With rev-vdW-DF2//r2SCAN+rVV10, we obtain for the reaction Ru(EtCp)2 → C14H17Ru* + H* (by C-H scission; Ru(EtCp)2 = bis(ethylcyclopentadienyl)ruthenium) at a full inhibitor layer of CF3C2H4SH (bound by CF3C2H4SH → C3H4SF3* + ½ H2; 5.7 per nm²) on Ru(0001) (clean surface) (simulation cell cross-section 1.57 nm²) (remark: not checked against measurements; from a constrained structure, not a true saddle) an E_TS − E(separated reactants) of 6.91 eV, an activation barrier from the adsorbed state of 7.37 eV and a transition-state energy difference between the inhibited and uninhibited surfaces (inhibited − uninhibited, each at its best site) of 8.75 eV.
With rev-vdW-DF2//r2SCAN+rVV10, we obtain for tetrakis(dimethylamido)hafnium adsorbed on bare β-Mo2N(001) (simulation cell cross-section 1.44 nm²) (remark: not checked against measurements; its electronic state is in doubt; r2SCAN+rVV10's magnetism here may be an artefact; the slab has a lower form) a molecular ΔE_ads (negative for binding) of -3.51 eV.
With transition-state theory on r2SCAN+rVV10, we obtain for the reaction HfCl4 → HfCl3* + Cl* at a full inhibitor layer of 1,2,4-triazole (bound by triazole + OH* → C2H2N3* + H2O; 4.2 per nm²) on amorphous HfO2 with 6.7 OH per 100 Å² of surface (1.19 nm² slab cell, gas phase at 10 Pa) (remark: not checked against measurements; one patch of a glass that a learned potential made; the product can fall back, so it assumes a further step that takes 1 s; with estimated vibrations) a log10 of the site-normalized net reaction rate in s⁻¹ at 150 °C, with competing channels neglected of -14.7, a log10 of the site-normalized net reaction rate in s⁻¹ at 250 °C, with competing channels neglected of -12.4 and a log10 of the site-normalized net reaction rate in s⁻¹ at 350 °C, with competing channels neglected of -12.5.
Calculations on the reaction MoO2Cl2 → MoO2Cl* + Cl* on bare W-terminated WC(0001) (simulation cell cross-section 0.88 nm²) with rev-vdW-DF2//r2SCAN+rVV10 (remark: not checked against measurements) yield an energy of the adsorbed products relative to the separated reactants, with surface annealing of -5.09 eV.
Calculations on the reaction CoCp2 → C10H9Co* + H* (by C-H scission, with the H going to the surface's N; CoCp2 = bis(cyclopentadienyl)cobalt) on bare TiN(100) surface (1.16 nm² slab cell, gas phase at 10 Pa) with transition-state theory on rev-vdW-DF2//r2SCAN+rVV10 (remark: this method missed its lab check on sticking probabilities; the product can fall back, so it assumes a further step that takes 1 s; with estimated vibrations) yield a log10 of the site-normalized net reaction rate in s⁻¹ at 150 °C, with competing channels neglected of -15.9, a log10 of the site-normalized net reaction rate in s⁻¹ at 250 °C, with competing channels neglected of -15.4, a log10 of the site-normalized net reaction rate in s⁻¹ at 350 °C, with competing channels neglected of -15.1 and a log10 of the site-normalized net reaction rate in s⁻¹ at 450 °C, with competing channels neglected of -14.8.
With optB88-vdW//r2SCAN+rVV10, we obtain for the reaction MoO2(acac)* + H2 → (MoO2(acac)·H2)* (with its H-H bond parted) on amorphous TiO2 with 4.1 OH per nm², carrying the product of O-H* + MoO2(acac)2 → O-MoO2(acac)* + Hacac (1.46 nm² cell) (remark: not checked against measurements; a structure isn't fully relaxed; one patch of a glass that a learned potential made; the precursor's own reaction is doubtful) an energy of the adsorbed products relative to the separated reactants, with surface annealing of 0.28 eV.
With transition-state theory on rev-vdW-DF2//r2SCAN+rVV10, we obtain for the reaction MoF6 → MoF5* + F* at a full inhibitor layer of 3-hexyne (bound by hexyne → C6H9* + ½ H2; 3.3 per nm²) on bare Mo(110) (1.54 nm² cell, gas at 10 Pa) (remark: not checked against measurements; from a constrained structure, not a true saddle; the rate leaves out the wait in a deeper state, so may be far too fast; the top may be a constrained point on the way into the layer; with estimated vibrations) a log10 of the backward rate constant (s⁻¹) at 400 °C of 2.6.
Calculations on H2 adsorbed on amorphous MoO3 with 4.1 OH per nm² (a model of molybdenum's native oxide), carrying the product of O-H* + Ru(EtCp)(dmpd) → O-Ru(EtCp)* + Hdmpd (simulation cell cross-section 1.46 nm²) with rev-vdW-DF2//r2SCAN+rVV10 (remark: not checked against measurements; one patch of a glass that a learned potential made; the precursor's own reaction is doubtful) yield a molecular ΔE_ads (negative for binding) of -0.10 eV.